DFT results

rhombohedral TaS2H (space group R3m, #160)
functional: optB88-vdW
hole eff. mass (directional harmonic avg.): 0.940 m₀
Hill-averaged shear modulus GH: 37.56 GPa
E_VRH: 93.44 GPa
single-crystal elastic constant C11: 238.8 GPa
single-crystal elastic constant C12: 75.63 GPa

tetragonal sodium gold chloride (NaAu2Cl3) (space group I4/mmm, #139)
functional: DFT (PBEsol)
hole eff. mass (directional harmonic avg.): 0.831 m₀
Hill-averaged shear modulus GH: 6.63 GPa
E_VRH: 18.20 GPa
single-crystal elastic constant C11: 14.51 GPa
single-crystal elastic constant C12: 12.31 GPa

tetragonal sodium mercury tin selenide (Na2HgSnSe4) (space group I-4, #82)
functional: rev-vdW-DF2
hole eff. mass (directional harmonic avg.): 0.427 m₀

triclinic MgGaAlSe2STe (space group P1, #1)
functional: r2SCAN meta-GGA
remark: doubtful
hole eff. mass (directional harmonic avg.): 1.085 m₀

rhombohedral sodium strontium tin chloride (Na2SrSnCl6) (space group R3, #146)
functional: r²SCAN+rVV10
hole eff. mass (directional harmonic avg.): 4.650 m₀

triclinic MgPbSeS (space group P1, #1)
functional: DFT (PBEsol)
remark: doubtful: it relaxed to a cell whose proportions differ from the given one's by over 8%
hole eff. mass (directional harmonic avg.): 0.623 m₀
Hill-averaged shear modulus GH: 12.72 GPa
E_VRH: 32.86 GPa
isotropic Poisson ratio (VRH): 0.292
polycrystalline longitudinal sound velocity: 2.755 km/s

Si5C4Ge (space group I-4)
functional: HSE06 hybrid DFT
remark: doubtful
hole eff. mass (directional harmonic avg.): 0.643 m₀

tetragonal potassium calcium arsenide (KCaAs) (space group P4/nmm, #129)
functional: r2SCAN meta-GGA
remark: doubtful
hole eff. mass (directional harmonic avg.): 2.415 m₀

K2SnMg2Te4 (space group C2/m)
functional: r2SCAN meta-GGA
hole eff. mass (directional harmonic avg.): 0.573 m₀

orthorhombic Cd4PbS3Se2 (space group Imm2, #44)
functional: r2SCAN meta-GGA
hole eff. mass (directional harmonic avg.): 2.278 m₀

Te2AsPSe (space group C2/m)
functional: r²SCAN+rVV10
hole eff. mass (directional harmonic avg.): 0.246 m₀

Nb3VFe4Sb4 (space group P-43m)
functional: r2SCAN meta-GGA
hole eff. mass (directional harmonic avg.): 0.955 m₀
highest Γ-point phonon frequency of the simulation cell: 334.7 cm^-1
NbFeSb–VFeSb mixing energy (F-43m endmembers as reference): 10.22 meV/atom

cubic lead aluminum tantalum oxide (Pb2AlTaO6) (space group Fm-3m, #225)
functional: r2SCAN meta-GGA
hole eff. mass (directional harmonic avg.): 0.464 m₀
highest Γ-point phonon frequency of the simulation cell: 835.7 cm^-1

rhombohedral potassium lithium phosphide (KLi2P) (space group R-3m, #166)
functional: DFT (PBEsol)
hole eff. mass (directional harmonic avg.): 0.418 m₀
Hill-averaged shear modulus GH: 17.40 GPa
E_VRH: 41.94 GPa
single-crystal elastic constant C11: 86.50 GPa
single-crystal elastic constant C12: 12.75 GPa

monoclinic Au2B2STe2Se (space group C2, #5)
functional: revTPSS
remark: doubtful
hole eff. mass (directional harmonic avg.): 0.450 m₀

tetragonal K2CdGeS4 (space group I-4, #82)
functional: r2SCAN meta-GGA
hole eff. mass (directional harmonic avg.): 1.006 m₀